Simulation summary

| Crystal | System | Functional | Near-Fermi-level density of states (DOS, window half-width ≈ 0.4 eV) [states/eV per atom] |
|---|---|---|---|
| α-NbPd3 | substitutional Ge on the Pd site (site 1 of 2), with 6.67% germanium | LDA | 0.569 |